Simulation summary

pyridine adsorbed on α-cristobalite SiO2(101) with 4.9 Si-H per nm² (intact molecule, surface coverage 0.61 nm^-2) was studied in HSE06-D3//r2SCAN+rVV10 (remark: not checked against measurements), where its adsorption energy (negative if bound) equals -0.41 eV.

Within RPBE-D3//r2SCAN+rVV10, H2 adsorbed on a free monolayer of WS2 (coverage 0.72 per nm², intact) (remark: not checked against measurements) is found to have an adsorption energy (negative if bound) of -0.06 eV.

Mo(acac)3 on Mo(110) with 11.4 preadsorbed Si atoms per nm² (1.75 nm² cell, acac: acetylacetonate) was studied in r2SCAN+rVV10//rev-vdW-DF2 (remark: the same calculation in rev-vdW-DF2 missed its lab check on clean surfaces), where its adsorption energy (negative if bound) equals -2.08 eV.

Within HSE06-D3//r2SCAN+rVV10, SiH(NMe2)3 adsorbed on bare bixbyite In2O3(111) (intact molecule, surface coverage 0.56 nm^-2) (remark: not checked against measurements; at best metastable, as a reacted form is lower in r2SCAN+rVV10) is found to have an adsorption energy (negative if bound) of -1.76 eV.

Within RPBE//rev-vdW-DF2, a SiH3I surface species on ScSi(010) with Sc and Si in the topmost layer (axis lengths c < a < b) (remark: the same calculation in rev-vdW-DF2 missed its lab check; a pose with a barely broken bond is lower; some starts fell apart, so it may be short-lived) is found to have an adsorption energy (negative if bound) of -1.01 eV and a formation energy (against SiH4(g), HI(g) and H2(g)) of -1.62 eV.

Within r2SCAN+rVV10, PhNH2 on bare GaP(110) (intact molecule, surface coverage 0.80 nm^-2) (remark: this method missed its lab check) is found to have an adsorption energy (negative if bound) of -1.44 eV.

MgCp2 adsorbed on Ge(100)-(2×1), with one OH and one H on each dimer, and every OH on the same side of the row (intact molecule, surface coverage 0.78 nm^-2) was studied in ωB97M-V//r2SCAN+rVV10 (remark: not checked against measurements; partly dissociated, with a bond stretched by over 18%), where its adsorption energy (negative if bound) equals -1.11 eV.

RuO4 adsorbed on Ru(10-15) with a precoverage of 8.9 NH nm⁻² (cell cross-section 1.35 nm^2) was studied in rev-vdW-DF2 (remark: this method missed its lab check on clean surfaces; the layer rearranges into a higher form than its reference, and a lower one may exist), where its adsorption energy (negative if bound) equals -4.45 eV.